Calculated properties

We ran HISS on the (110) surface of Mo5Pt4 (I4/mmm) (17.7 Å film) (remark: doubtful: it includes the strain energy of another functional's geometry) and found that its surface energy is 2.32 J/m2.